Calculated properties

| formula | space group | case | theory | remark | result |
|---|---|---|---|---|---|
| cleavage of the Si–H bond in the Si(GeH₃)₂(SiH₃)–H cluster model of SiGe by OH⁻ in aqueous solution | - | plus 3 explicit H2O, etchant conc. 1 M, proceeding associatively | ωB97M-V/SMD//B3LYP-D4 | this method missed its lab check | Gibbs energy of the reactant complex relative to the separated reactants (25 °C) 33.1 kJ/mol; Gibbs energy of the first transition state relative to the separated reactants (Si-O forms, 25 °C) 52.2 kJ/mol; Gibbs energy of the first intermediate relative to the separated reactants (adduct, 25 °C) 25.0 kJ/mol; Gibbs energy of the second transition state relative to the separated reactants (Si-H breaks, 25 °C) 79.0 kJ/mol; Gibbs energy of the second intermediate relative to the separated reactants (with the bond broken and a new group on the center, 25 °C) 59.0 kJ/mol; Gibbs energy of the product complex relative to the separated reactants (25 °C) -56.0 kJ/mol |
| OH-terminated α-cristobalite SiO₂(101) with 4.9 OH nm⁻² as single silanols | - | reaction O-H* + NbCl5 → O-NbCl4* + HCl (first ligand exchange), cell area 1.63 nm² | r²SCAN+rVV10 | this method missed its lab check on barriers | activation barrier (from the adsorbed state) 0.54 eV; transition-state energy (relative to the separated reactants) -0.54 eV; reverse barrier (from an intermediate) 0.51 eV; overall barrier (largest rise from any state to a later one, desorption included) 0.59 eV |
| gaseous ReOCl3 | - | name: trichlorooxorhenium | CCSD(T)//ωB97X-D3(BJ) | not checked against measurements | vertical ionization energy 8.97 eV; adiabatic ionization energy 8.85 eV; vertical electron affinity 2.36 eV; adiabatic electron affinity 2.69 eV; anion vertical detachment energy 2.95 eV |
| a single Ag adatom on monolayer WSe2 | - | - | rev-vdW-DF2 | the same calculation in r2SCAN+rVV10 missed its lab check on metal adatoms | adsorption energy from the free atom (negative if bound) -0.588 eV |
| pristine (100) face of TiN | - | ordered monolayer of the thiol C4H10S (R-SH → RS* + ½ H2, R = butyl), 3.2 molecules/nm², 2 per cell | r²SCAN+rVV10 on rev-vdW-DF2 geometries | this kind of calculation missed its lab check; such changes were mostly too negative | change in work function on coating 0.96 eV |
| Si(OEt)4 adsorbed on Si0.5Ge0.5(100)-(2×1), with one Cl on each dimer atom | - | undissociated, 0.82 molecules/nm² | RPBE-D3//r²SCAN+rVV10 | not checked against measurements; one random arrangement of the alloy | adsorption energy (negative if bound) -0.56 eV |
| the aqueous cleavage of the Al-N bond of Al(OH)2(H2O)-NHAl(OH)2(H2O) (a cluster model of AlN) by acid hydrolysis with H3O⁺ | - | 3 further explicit waters, etchant at 1 mol/L, hydrolysis | ωB97M-V/C-PCM//B3LYP-D4 | this method missed its lab check; includes the metal's uptake of water; the metal may hold too few waters; forms with a further bridge, which can be much lower, were left out | Gibbs energy of the reactant complex relative to the separated reactants (25 °C) -33.7 kJ/mol; Gibbs energy of the transition state relative to the separated reactants (Al-N breaks, 25 °C) 18.9 kJ/mol; Gibbs energy of the product complex relative to the separated reactants (25 °C) -69.6 kJ/mol |
| amorphous InGaO_x (In/Ga = 1/5) | - | O atom (bonded to 3 Ga; 2.76 Å from the defect) at an O vacancy (charge 0; the missing O was bonded to 3 Ga; nearest metals Ga at 1.5 Å, Ga at 1.6 Å, Ga at 2.3 Å, In at 3.1 Å and Ga at 3.4 Å) | LAK on r²SCAN geometries | such values missed their lab check; a learned potential made the glass | quadrupole coupling C_Q of ¹⁷O 5.59 MHz |
| gaseous SnCl3(OH)⁺ | - | doublet, cation of: trichloro(hydroxo)tin | ωB97X-D3(BJ) | - | shortest Sn-Cl distance (center to ligand) 2.227 Å; longest Sn-Cl distance (center to ligand) 2.320 Å; Sn-O distance 2.051 Å; smallest Cl-Sn-Cl angle 115 degrees; largest Cl-Sn-Cl angle 122 degrees; smallest Cl-Sn-O angle 69 degrees |
| a-In–Ga–Zn–O with cation ratio In:Ga:Zn = 5:1:6 | - | Zn atom (bonded to 5 O at 1.99 to 2.10 Å), defect-free quenched configuration #3 | r²SCAN with semicore states | such values missed their lab check; a learned potential made the glass | quadrupole coupling C_Q of ⁶⁷Zn 23.6 MHz |
| reaction Ru(C6H6)* → Ru* + C6H6* on Ru/Si-terminated CsCl-type RuSi(110) | - | - | harmonic transition-state theory on rev-vdW-DF2 | this method missed its lab check on barriers; only an estimate, as no saddle converged | log10 of the forward rate constant in s⁻¹ (200 °C) -6.4; log10 of the forward rate constant in s⁻¹ (300 °C) -2.9; log10 of the forward rate constant in s⁻¹ (400 °C) -0.5; log10 of the backward rate constant in s⁻¹ (300 °C, per site at unit coverages) 11.7 |
| Sc-doped wurtzite AlN with Sc on 41.7% of cation sites | - | no applied stress, one quasirandom Al₂₈Sc₂₀N₄₈ supercell, single-domain homogeneous reversal by way of the h-BN-type structure | r²SCAN+rVV10 | not checked against measurements | energy of the reversed state relative to the start, with the dopants left in place -2.6 meV per formula unit |
| amorphous LaAlO3 | - | reaction La-O + H2O → La-OH + H-O of one molecule with one La-O bond, lowest found in a search over such bonds | r²SCAN+rVV10 | this method missed its lab check on reaction energies; a learned potential made the glass; the search is unsure in glasses with a metal; the attacked bond doesn't fully break | reaction energy (from the free gas and the empty glass, negative if favourable) -1.80 eV |
| BH₃ adsorbate on Ru(10-11) | - | - | rev-vdW-DF2 | - | shortest bond from adsorbate B to surface Ru 2.17 Å; shortest bond from adsorbate H to surface Ru 1.85 Å; longest B-H bond length within the adsorbate 1.31 Å |
| single Ir atom on freestanding pristine monolayer 1T-PtSe₂ | - | - | r²SCAN+rVV10 | not checked against measurements; may not be converged; a trap on the path costs more to leave | barrier to pass through the sheet from where it lands 1.05 eV |
| 3C-SiC | F-43m | Ca on Si's site | DD-RSH-CAM | a charge may not be stable | emission width at 300 K (hole capture at charge -1) 0.42 eV |